Calculated properties

trigonal As2AuCo (P-3m1, no. 164) by PBE -> electronic DOS in a window of about ±0.4 eV centered on the Fermi energy 0.677 states/eV per atom
beta-InSe (P63/mmc), Bi substituting for Se, 1 in 16 by PBE+D3(BJ) (remark: doubtful) -> net spin magnetic moment per cell 0.322 μ_B, maximum site-projected spin moment 0.054 μ_B
TiVC2 (R-3m), (11-20) surface, 6.0 Å film by PBE -> vacuum work function 4.03 eV
rhombohedral calcium chloride (R-3m, no. 166), Se substitutional on Cl, on 1 of 32 sublattice sites by PBE+D3(BJ) -> energy of substitution 3.61 eV
rock-salt sodium fluoride (Fm-3m, no. 225), (001) surface plane, 11.6 Å slab by revPBE+D3(BJ) -> E_surf 0.60 J m⁻²
brizziite (sodium antimonate) by r2SCAN -> a 5.310 Å, c-axis lattice parameter 15.86 Å, mass density 4.959 g/cm3, avg. NN distance rNN 2.050 Å, closest atom–atom distance 1.985 Å; vs experimental value: a = 5.301, c = 15.932 Å (brizziite), density = 4.8 g/cm³ (powder, commercial grade, about 95% pure)
AgGaSeTe (Cc) by HSE06@PBE -> calculated Eg 1.12 eV
WMoSe4 (C2/m) by r2SCAN+D3(BJ) -> average spacing between neighboring layers 6.517 Å